- Cs2NaCoH6 (P-3m1): hybrid DFT (HSE06) calculated min. direct gap 4.23 eV, calculated SOC-corrected band gap 4.16 eV
- orthorhombic MgCoSi2O6 (No. 61): r2SCAN+U electron effective mass m_n* (density of states) 19 mₑ, N_c at room temperature 2.1e+21 per cm³, ΔE to next CB (same spin) 0.00 eV, m_h* 30 mₑ, valence band DOS mass 18 mₑ, effective density of states at the valence band edge at room temperature 2e+21 per cm³